low-density non-crystalline InGaZnO4 (mass density 5.53 g/cm³), In atom (neighbours O at 2.06, 2.13, 2.14, 2.19 and 2.22 Å; nearest metal Ga at 3.00 Å; 3.96 Å from the defect) at an O vacancy (charge +2; the missing O was bonded to 3 In and 1 Ga; nearest metals In at 1.7 Å, Ga at 2.5 Å, In at 2.5 Å, In at 2.6 Å and Zn at 3.0 Å) by r2SCAN meta-GGA (remark: such values missed their lab check, which had only other elements; a learned potential made the glass; includes a lasting rearrangement of the glass) -> ¹¹⁵In quadrupolar coupling constant C_Q -232 MHz, EFG asymmetry parameter η 0.48